GaS (space group P6<sub>3</sub>/mmc, #194) by HSE06+D3(BJ) (remark: doubtful: it includes the strain energy of another functional's geometry) → energy relative to the R3m structure 345.1 meV/atom
rock-salt GeC (space group Fm-3m) by PBEsol+SOC (remark: doubtful: it includes the strain energy of another functional's geometry) → energy relative to the R3m structure 750.3 meV/atom
NiAs-type MgTe (space group P6<sub>3</sub>/mmc, #194) by PET-MAD-S 1.6+D3(BJ) (machine-learned potential) → energy relative to the R3m structure 25.93 meV/atom
ordered MgS<sub>0.5</sub>Te<sub>0.5</sub> (space group P3m1, #156) by PBEsol → energy relative to the R3m structure -7.59 meV/atom
chalcopyrite Ga<sub>0.5</sub>Al<sub>0.5</sub>As by GFN1-xTB (tight binding) → energy relative to the R3m structure -6.87 meV/atom